Computed values

Compound & Space group & Case & Method & Remark & Result \\
\hline
PbFCl-type SrFI & - & - & AM05 & - & calculated smallest direct gap 4.476 eV \\
ZnScSe2 & R-3m & keeping the MgScSe2 lattice & PBEsol & - & lowest Γ-point phonon frequency excluding acoustic modes (imaginary reported as negative) 80.56 cm-1; phonon contribution to the basal-plane electrical resistivity at 300 K 79.14 μΩ-cm; phonon resistivity ρph parallel to c at T = 300 K 52.91 μΩ-cm; total EPC strength λ 0.466; mean free path of electrons at 300 K 3.721 nm \\
Ba4Sr2Te3S3 & Cm & - & PBEsol & - & compression modulus 38 GPa \\
GaAlS3 & R3c & - & rSCAN & doubtful: it includes the strain energy of another functional's geometry & formation energy per atom -0.96 eV/atom \\